Simulation summary

gaseous NiOCl2 by r2SCAN-D4//ωB97X-D3(BJ) (remark: the singlet is spin-contaminated, so the true gap may be twice this) -> energy of the singlet relative to the quintet 58.9 kJ/mol